the aqueous cleavage of the B-O bond of B(OH)2-OB(OH)2 (a cluster model of B2O3) by HF with H3O⁺, 3 further explicit waters, etchant at 1 mol/L, its parts already together, associative path by LC-ωPBE-D3(BJ)/SMD//B3LYP-D4 (remark: this method missed its lab check) -> Gibbs free energy of the reactant complex relative to the separated reactants at 25 °C 33.3 kJ mol⁻¹, Gibbs activation energy ΔG‡ of TS1 measured from the separate reactants (3 H transfers with formation of the B-F bond, 25 °C) 55.3 kJ mol⁻¹, Gibbs free energy at 25 °C of adduct intermediate Int1 referenced to the infinitely separated reactants 15.5 kJ mol⁻¹, relative Gibbs energy of the adduct INT2 (25 °C, separated reactants as zero) 26.5 kJ mol⁻¹, G(TS3, B-O breaking) − ΣG(isolated reactants) at 25 °C 39.4 kJ mol⁻¹, relative free energy of the product complex (PC) at 25 °C, with the sum of the isolated reactants set to zero 17.0 kJ mol⁻¹
bare (110) face of molybdenum, MoCl5 adsorbed on a full inhibitor layer of pivalic acid (bound by tBuCOOH → C5H9O* + O* + ½ H2; 2.6 per nm²), 1.54 nm² slab cell, gas phase at 10 Pa by transition-state theory on rev-vdW-DF2//r2SCAN+rVV10 (remark: not checked against measurements; it binds more strongly between the inhibitors; the adsorbed precursor is ionized, so this holds only at about one per cell; with estimated vibrations) -> log10 of the equilibrium fractional coverage by the intact molecule at 400 °C, ignoring reactions -7.8
a-InGaZnO4 at a low density of 4.75 g/cm³, O atom (neighbours Ga at 1.83 Å (which has 4 O), Ga at 1.93 Å (5 O), Ga at 1.99 Å (5 O); 2.71 Å from the defect) at an O vacancy (charge +2; the missing O was bonded to 1 In and 2 Ga; nearest metals In at 2.0 Å, Ga at 2.7 Å, Ga at 3.0 Å, Ga at 3.2 Å and Ga at 3.7 Å) by LAK ΔSCF on r2SCAN geometries (remark: not checked against measurements; a learned potential made the glass; includes a lasting rearrangement of the glass; without the cell's charged background, about 0.2 eV higher per unit of positive charge) -> O 1s XPS binding energy shift vs. the mean over O atoms in the defect-free film 0.24 eV
the aqueous oxidation of the Ge-Ge bond of Ge(GeH3)(SiH3)(OH)-GeH3 (a cluster model of SiGe) by HO2⁻, 3 further explicit waters, etchant at 1 mol/L, an alternative to the lowest path found, multistep oxidation by LC-ωPBE-D3(BJ)/SMD//B3LYP-D4 (remark: this method missed its lab check; rough, as a constrained structure stands in for a saddle; ωB97M-V's barriers for Ge and SiGe are far above those from measured etch rates) -> activation free energy at 25 °C (largest rise from the reactants or any earlier minimum) 115.6 kJ mol⁻¹